According to r2SCAN ΔSCF, an O atom (neighbours Ga at 1.82 Å (which has 4 O), Ga at 1.84 Å (4 O), Ga at 2.01 Å (5 O); 2.35 Å from the defect) at interstitial H (charge -1; as H on metal; nearest metals In at 1.7 Å, Ga at 1.9 Å, Ga at 2.9 Å, In at 3.4 Å and In at 3.5 Å) in InGaZnO4 in the amorphous state (remark: not checked against measurements; a learned potential made the glass; usually not the lowest form at this charge; without the cell's charged background, about 0.2 eV higher per unit of positive charge) has a core-level O 1s binding-energy shift (relative to its element's mean in the defect-free film) of -0.19 eV. According to r2SCAN+rVV10, SiMe3Cl adsorbed on dried amorphous SiO2, with strained, exposed Si and 1.4 free OH per nm² (coverage 0.69 per nm², intact) (remark: one small patch, and a learned potential made the glass; the surface is metastable, as it has a lower form) has a deformation energy of the surface of 0.04 eV, a deformation energy of the adsorbate of 0.03 eV, an interaction energy of the deformed adsorbate and surface of -0.76 eV and a nonlocal dispersion term of the adsorption energy of -0.40 eV.